magnesium scandium oxide MgSc₂O₄ (space group Fd-3m) by HSE06 => calculated least direct gap 5.75 eV, density 3.54 g/cm³, energy above competing phases 38 meV/atom